When GeN₈Sn₅ (#6) is calculated with SevenNet-0 (machine-learned potential), the Debye temperature derived from elastic moduli is 329.7 K.